[r²SCAN+D3(BJ)] WReS4 (Cm), nanosheet, 1 layer: mean density of states in a window of roughly ±0.2 eV centred on E_F = 0.515 states/eV per atom
[DFT (r2SCAN)] Ba2In6Sn (P-3m1): mean density of states in a window of roughly ±0.2 eV centred on E_F = 0.471 states/eV per atom
[DFT (PBEsol)] (10-10) Ba2TiMnSe6 surface (P-3m1), 12.0 Å film (remark: not the ground state): mean density of states in a window of roughly ±0.2 eV centred on E_F = 0.303 states/eV per atom, spin polarization near E_F = -5.15 %, largest on-site spin moment = 2.681 Bohr magnetons
[hybrid DFT (HSE06)] Ti3Ir2NiInAl2 (Amm2), (010) surface, 6.2 Å film: mean density of states in a window of roughly ±0.2 eV centred on E_F = 0.746 states/eV per atom
[hybrid DFT (HSE06)] TaGa2Al (I4/mmm), (100) surface, 3.8 Å film (remark: doubtful): mean density of states in a window of roughly ±0.2 eV centred on E_F = 0.738 states/eV per atom
[HSE12s] (10-11) AuAg4 surface (R-3m), 9.9 Å film: mean density of states in a window of roughly ±0.2 eV centred on E_F = 0.253 states/eV per atom
[hybrid DFT (HSE06)] (110) Mg2Rh3In surface (P4/mmm), 8.9 Å film: mean density of states in a window of roughly ±0.2 eV centred on E_F = 0.335 states/eV per atom
[DFT (r2SCAN)] (0001) plutonium trichloride surface (P63/m), 8.3 Å film (remark: doubtful): mean density of states in a window of roughly ±0.2 eV centred on E_F = 1.206 states/eV per atom, spin polarization near E_F = 100 %
[DFT-LDA] (11-20) Hf2ZnC surface (R-3m), 8.1 Å film: mean density of states in a window of roughly ±0.2 eV centred on E_F = 0.683 states/eV per atom
[hybrid DFT (HSE06)] Y2RhSn (P21/m): mean density of states in a window of roughly ±0.2 eV centred on E_F = 0.364 states/eV per atom
[hybrid DFT (HSE06)] (11-20) Ba2Pd6GeAs surface (R-3m), 10.0 Å film: mean density of states in a window of roughly ±0.2 eV centred on E_F = 0.228 states/eV per atom
[hybrid DFT (HSE06)] SrZrPt2, (110) thin film, about 10 Å thick (on the ordered crystal's own axes): mean density of states in a window of roughly ±0.2 eV centred on E_F = 0.474 states/eV per atom
[DFT (r2SCAN)] NiCu2Al2 (Cm): mean density of states in a window of roughly ±0.2 eV centred on E_F = 0.268 states/eV per atom
[hybrid DFT (HSE06)] Ta2Co3Cu3 (Cm), (010) surface, 3.6 Å film: mean density of states in a window of roughly ±0.2 eV centred on E_F = 0.165 states/eV per atom, spin polarization near E_F = -36.57 %, largest on-site spin moment = 1.886 Bohr magnetons
[hybrid DFT (HSE06)] (101) MgZrAg surface (P4/nmm), 12.6 Å film: mean density of states in a window of roughly ±0.2 eV centred on E_F = 0.422 states/eV per atom
[r²SCAN-L] Sc2SbSe (Pnma), (001) surface, 20.2 Å film: mean density of states in a window of roughly ±0.2 eV centred on E_F = 0.769 states/eV per atom